A vanadium dopant on a Ti site in rutile TiO2 (charge -1, spin 1, about D2h symmetry, nucleus: Ti with 6 O at 1.92 to 2.02 Å, 3.54 Å from the atom with the most spin, mean of 4 alike) was studied in r2SCAN on HSE06 geometries (remark: not checked against measurements), where its CQ(⁴⁷Ti) equals -13.3 MHz.